GaTiMg2 (P4/mmm), neutral gallium on the magnesium site (Ga_{Mg}), 32-atom cell, from the pure elements; r2SCAN+rVV10; energy of formation: -0.83 eV
Ga2LaSr (P-1), neutral gallium self-interstitial (Ga_{i}), 32-atom cell, from the pure elements; HSE06 (remark: doubtful: it includes the strain energy of another functional's geometry); energy of formation: 0.37 eV
Hf4C3S (R-3m), neutral interstitial hydrogen atom (H_{i}), 32-atom cell, from the pure elements; GGA-PBEsol; energy of formation: 1.17 eV
Ni12P5 (P-1), neutral nickel on the phosphorus site (Ni_{P}) (10-fold site), 34-atom cell, P-rich; mBEEF (remark: doubtful: it includes the strain energy of another functional's geometry); energy of formation: 2.77 eV
BiMoTi2 (P4/mmm), neutral bismuth-site vacancy (V_{Bi}), 32-atom cell, from the pure elements; LDA (remark: doubtful: it includes the strain energy of another functional's geometry); energy of formation: 1.69 eV
RuLaBa2O6 (R-3), neutral interstitial cobalt atom (Co_{i}), 30-atom cell, from the pure elements; r2SCAN+rVV10 (remark: not the ground state; doubtful: it includes the strain energy of another functional's geometry); energy of formation: 2.38 eV
Mo2Ta2S5Se3 (P3m1), neutral selenium-site vacancy (V_{Se}) (site 2 of 3), 48-atom cell, from the pure elements; PET-OMat-S (machine-learned potential) (remark: doubtful: it includes the strain energy of another functional's geometry); energy of formation: 2.87 eV
CoC4N2H8O4 (C2/m), neutral carbon-site vacancy (V_{C}) (3-fold site), 38-atom cell, from the pure elements; r2SCAN+D3(BJ); energy of formation: 4.88 eV
ZrTaC2 (P3m1), neutral Zr vacancy (site 3 of 3), 36-atom cell, from the pure elements; HSE06 (remark: doubtful: it includes the strain energy of another functional's geometry); energy of formation: 8.33 eV
Al4Ga2P3As3 (Pmm2), neutral gallium on the aluminum site (Ga_{Al}) (site 1 of 4), 24-atom cell, from the pure elements; PET-MAD-S 1.6 (machine-learned potential); energy of formation: 0.39 eV
TiCaO3 (Imma), neutral oxygen-site vacancy (V_{O}) (3-fold site), 40-atom cell, from the pure elements; SCAN+rVV10 (remark: doubtful: it includes the strain energy of another functional's geometry); energy of formation: 6.18 eV
CuPdZrMg (F-43m), neutral magnesium on the palladium site (Mg_{Pd}), 32-atom cell, from the pure elements; r2SCAN+SOC (remark: doubtful: it includes the strain energy of another functional's geometry); energy of formation: 1.81 eV
Sn3TiS4Te4 (Cm), neutral sulfur on the tin site (S_{Sn}) (next to 3 S and 3 Te), 24-atom cell, from the pure elements; rev-vdW-DF2 (remark: doubtful: it includes the strain energy of another functional's geometry); energy of formation: 1.13 eV
CsCuZrSe3 (Cmcm), neutral Cs vacancy, 36-atom cell, from the pure elements; r2SCAN+SOC (remark: doubtful: it includes the strain energy of another functional's geometry); energy of formation: 2.79 eV
CrCsTe2 (R3m), neutral tellurium-site vacancy (V_{Te}) (site 1 of 2), 28-atom cell, from the pure elements; MACE-MPA-0 (machine-learned potential); energy of formation: 1.84 eV
Al4CdP4Se (R3m), neutral aluminum-site vacancy (V_{Al}) (site 4 of 4), 40-atom cell, from the pure elements; rev-vdW-DF2 (remark: doubtful: it includes the strain energy of another functional's geometry); energy of formation: 4.98 eV